[DFT (r2SCAN)] a-InGaZnO4 (cooling rate 270 K/ps), Zn atom (bonded to 4 O at 1.89 to 2.22 Å), defect-free, quenched sample 5 (remark: such values missed their lab check; a learned potential made the glass): ⁶⁷Zn quadrupolar coupling constant C_Q = 42.6 MHz, η (EFG) = 0.48